Calculated properties

According to r²SCAN, monoclinic Sc₈Ni₈P₈H in Pm, no. 6 (spin-unpolarized) has a D_calc of 5.35 g/cm³, an energy of cohesion of 5.16 eV atom⁻¹ and a D(EF) of 0.202 per eV per atom. At the HSE06 level, triclinic La₈V₇WO₃₂ in P1, no. 1 shows a V/N of 14.0 Å³/atom. At the r²SCAN level, L12 TaRh₃ in Pm3̄m, no. 221 shows a B0 of 287 GPa. According to r²SCAN, α-Zr in P63/mmc (no spin) has a modulus of rigidity (G) of 41.1 GPa and a Young's modulus E of 108 GPa. As measured, Zr (hexagonal, P63/mmc) has a Young's modulus of 94.5 GPa (298 K). As measured, Zr (α (hcp), P63/mmc) has a shear modulus of 36 GPa. According to the study of a defect in HSE06 (with r2SCAN's lattice and size correction), Ta on Ti's site in ilmenite-type ZnTiO3 in R-3 has a deepest defect energy level above the VBM or below the CBM, whichever is closer (DFT-HSE06) of 0.75 eV and a HSE06 tantalum donor ionization energy of 0.75 eV. According to r2SCAN+rVV10, orthorhombic TiSnO₄ in Cmmm, no. 65 has a magnetic moment of 0.00 μ_B/atom. According to HSE06, trigonal Nd₂O₂Se in P3̄m1, no. 164 (remark: 4f levels left out) has a calculated electronic band gap of 3.14 eV. At the r²SCAN level, orthorhombic Ta₇B₄C₄ in Immm, no. 71 shows a V/N of 10.8 Å³/atom. According to r²SCAN, the (110) surface of cubic Gd₂Ru₂O₇ in Fd3̄m, no. 227 (remark: with the H2O split) has an adsorption energy for H₂O bound to a cationic metal or metalloid centre of -1.68 eV and a H₂O adsorption energy minus NH₃ adsorption energy on a metal/metalloid cation of -0.06 eV. At the r²SCAN level, the (110) surface of enargite-type Cu₃PSe₄ shows a VBM depth below vacuum of 4.82 eV. According to r²SCAN, trigonal Zr₉C₂N₄ in P3̄c1, no. 165 has a ΔHf of -1.29 eV atom⁻¹. At the r²SCAN level, orthorhombic Ba₂ZnSe₃ in Pnma, no. 62 shows a D_calc of 5.31 g/cm³, an energy above the convex hull of competing phases of -5 meV atom⁻¹ and an energy of cohesion of 4.07 eV atom⁻¹. At the r2SCAN, against HSE06's band edges level, Ti on Y's site in Y3BiO6 in R-3 shows an EC − ED of 1.30 eV, an acceptor CTL w.r.t. VBM of 2.54 eV and a distance of the deepest charge transition level from the closer band edge of 1.30 eV. According to HSE06, monoclinic Ca₂CrNbO₆ in P2₁/c, no. 14 has a calculated electronic band gap of 3.64 eV. According to r²SCAN, monoclinic Ba₇Ga₃₂SnO₅₆ in C2, no. 5 (spin-unpolarized) has a ΔHf of -2.24 eV atom⁻¹. At the r²SCAN level, trigonal Mg₃Nb₆O₁₁ in P3̄m1, no. 164 shows an optical dielectric constant entering the Fröhlich polaron model of 6.80, a static dielectric constant used in the polaron calculation of 12.9 and an average LO phonon energy of 76 meV. At the r2SCAN, against HSE06's band edges level, Y on Zr's site in HfZrO4 in P-4m2 shows an EC − ED of 4.86 eV, an acceptor CTL w.r.t. VBM of 1.10 eV and a distance of the deepest charge transition level from the closer band edge of 1.10 eV. At the the study of a defect (r2SCAN, against HSE06's band edges) level, interstitial Pt in Cu2HgSnSe2S2 in C2 shows a defect formation energy (DFE) with EF at the center of the band gap, under defect-favoring growth conditions of 2.22 eV and a midgap interstitial formation energy E_form relative to the elemental phase of 1.21 eV. At the r2SCAN+rVV10 level, BaSr15O16 in Im-3m shows a magnetic moment of 0.00 μ_B/atom. At the r²SCAN level, MgHf2N3 in Pnma shows a ΔHf of -1.77 eV atom⁻¹. At the the study of a defect (r2SCAN, against HSE06's band edges, with one trapped carrier's self-interaction removed) level, Cu on In's site in AgInS2 in Pna21 shows a defect formation energy (DFE) with EF at the center of the band gap, under defect-favoring growth conditions of 0.84 eV. At the r²SCAN level, the (112̄0) surface of rhombohedral AlVO₃ in R3c, no. 161 shows a surface energy γ of 1.75 J/m^2. At the NEVPT2 level, orthorhombic HgCdAsCl in Pmma, no. 51 shows an E(⁴T_1(F)) of Co²⁺ of 0.677 eV and an E(⁴T_1(P)) of Co²⁺ of 2.26 eV. According to r²SCAN, the (110) surface of cubic Ta₃Zn₂N in P4₁32, no. 213 has an energy of hydrogen adsorption with the regularized-restored SCAN (r²SCAN) functional of -1.45 eV.